Simulation summary

crystal; symmetry; theory; result
ordered ZnSn₀.₅Si₀.₅N₂; Pc, no. 7; r2SCAN+rVV10; magnetization M 0.00 μB per atom
Li4Sr3La5O12; Pm; r2SCAN+rVV10; "mean surface energy of the equilibrium morphology 1.04 J/m^2; proportion of the equilibrium particle surface occupied by the dominant facet type 20 %; equilibrium morphology flatness 1.141; equilibrium crystal shape (ECS) elongation 1.04; sphericity of the equilibrium crystal shape 0.92; formation energy at a particle size of 5 nm -2.927 eV atom⁻¹"